DFT results

## AlBe6LiS16Zn8 [P1], substitutional P impurity at the S site
the study of a defect (r²SCAN+rVV10, against HSE06's band edges) results
E_f(defect) at E_F = (E_V + E_C)/2 for the most favorable chemical potentials: 0.86 eV

## AgGaTeS [Cc], interstitial H
the study of a defect (r²SCAN+rVV10, against HSE06's band edges) results
E_f(defect) at E_F = (E_V + E_C)/2 for the most favorable chemical potentials: 1.61 eV

## Ag2CdSe2SnTe2 [Fmm2], H interstitial
the study of a defect (r²SCAN+rVV10, against HSE06's band edges) results
E_f(defect) at E_F = (E_V + E_C)/2 for the most favorable chemical potentials: 1.36 eV

## CaO2Zn [R-3m], Au interstitial
the study of a defect (r²SCAN, against HSE06's band edges) results
E_f(defect) at E_F = (E_V + E_C)/2 for the most favorable chemical potentials: 4.15 eV
E_f(Au_i) at E_F = E_VBM + E_g/2 with μ_Au at its elemental value: 4.15 eV

## Zn3BeTe4 [P63mc], P on Te's site
the study of a defect (r²SCAN+rVV10, against HSE06's band edges) results
E_f(defect) at E_F = (E_V + E_C)/2 for the most favorable chemical potentials: -0.08 eV

## AgC2InO6 [R-3], substitutional N impurity at the O site
the study of a defect (r²SCAN, against HSE06's band edges, with one trapped carrier's self-interaction removed) results
E_f(defect) at E_F = (E_V + E_C)/2 for the most favorable chemical potentials: 2.68 eV

## AlLaO6SrTi [R3], Ag interstitial
the study of a defect (r²SCAN, against HSE06's band edges) results
E_f(defect) at E_F = (E_V + E_C)/2 for the most favorable chemical potentials: 6.49 eV
E_f(Ag_i) at E_F = E_VBM + E_g/2 with μ_Ag at its elemental value: 6.49 eV

## ferroelectric orthorhombic hafnium oxide, H interstitial
the study of a defect (r²SCAN, against HSE06's band edges) results
E_f(defect) at E_F = (E_V + E_C)/2 for the most favorable chemical potentials: 1.28 eV

## BeGeP2 [Pna21], H interstitial
the study of a defect (r²SCAN, against HSE06's band edges) results
E_f(defect) at E_F = (E_V + E_C)/2 for the most favorable chemical potentials: 2.00 eV

## Cd3MgTe4 [I-42m], H interstitial
the study of a defect (r²SCAN+rVV10, against HSE06's band edges) results
E_f(defect) at E_F = (E_V + E_C)/2 for the most favorable chemical potentials: 1.94 eV

## B6GeLi [Cmce], H interstitial
the study of a defect (r²SCAN+rVV10, against HSE06's band edges) results
E_f(defect) at E_F = (E_V + E_C)/2 for the most favorable chemical potentials: 1.82 eV

## bismuth pyrotitanate [Ima2], Na interstitial
the study of a defect (r²SCAN, against HSE06's band edges, with one trapped carrier's self-interaction removed) results
E_f(defect) at E_F = (E_V + E_C)/2 for the most favorable chemical potentials: 1.20 eV
E_f(Na_i) at E_F = E_VBM + E_g/2 with μ_Na at its elemental value: -0.83 eV

## double perovskite strontium aluminum tantalate [Fm-3m], substitutional N impurity at the O site
the study of a defect (r²SCAN, against HSE06's band edges) results
E_f(defect) at E_F = (E_V + E_C)/2 for the most favorable chemical potentials: 1.18 eV

## Mg4Se3Te [P-3m1], H interstitial
the study of a defect (r²SCAN+rVV10, against HSE06's band edges) results
E_f(defect) at E_F = (E_V + E_C)/2 for the most favorable chemical potentials: 2.23 eV

## Ba3SrGa2Sb2O12 [Pn-3m], K on Ba's site
the study of a defect (r²SCAN, against HSE06's band edges, with one trapped carrier's self-interaction removed) results
E_f(defect) at E_F = (E_V + E_C)/2 for the most favorable chemical potentials: 1.33 eV

## AlBa2BiS4Se [Pnma], substitutional Mg impurity at the Al site
the study of a defect (r²SCAN+rVV10, against HSE06's band edges) results
E_f(defect) at E_F = (E_V + E_C)/2 for the most favorable chemical potentials: 0.35 eV

## FeH6Si7 [P-43m], substitutional Mn impurity at the Fe site
the study of a defect (r²SCAN, against HSE06's band edges) results
E_f(defect) at E_F = (E_V + E_C)/2 for the most favorable chemical potentials: -0.28 eV

## GaAlN2 [F-43m], C on N's site
the study of a defect (r²SCAN, against HSE06's band edges) results
E_f(defect) at E_F = (E_V + E_C)/2 for the most favorable chemical potentials: 2.14 eV

## lead sulfide [Pnma], H interstitial
the study of a defect (r²SCAN+rVV10, against HSE06's band edges) results
E_f(defect) at E_F = (E_V + E_C)/2 for the most favorable chemical potentials: 1.31 eV

## GaAlSb2 [I-42d], interstitial H
the study of a defect (r²SCAN+rVV10, against HSE06's band edges) results
E_f(defect) at E_F = (E_V + E_C)/2 for the most favorable chemical potentials: 1.58 eV

## BiRbSe3Tl2 [P213], H interstitial
the study of a defect (r²SCAN+rVV10, against HSE06's band edges) results
E_f(defect) at E_F = (E_V + E_C)/2 for the most favorable chemical potentials: 1.41 eV
H⁺ interstitial formation energy at the valence band edge: 0.52 eV

## Cs4SeTe3 [P2/m], vacancy on the Cs sublattice
the study of a defect (r²SCAN+rVV10, against HSE06's band edges) results
E_f(defect) at E_F = (E_V + E_C)/2 for the most favorable chemical potentials: 0.49 eV

## AlCuI4 [P-42c], H interstitial
the study of a defect (r²SCAN, against HSE06's band edges) results
E_f(defect) at E_F = (E_V + E_C)/2 for the most favorable chemical potentials: 1.65 eV

## Ag5CsSe3 [P42/mnm], H interstitial
the study of a defect (r²SCAN, against HSE06's band edges) results
E_f(defect) at E_F = (E_V + E_C)/2 for the most favorable chemical potentials: 0.82 eV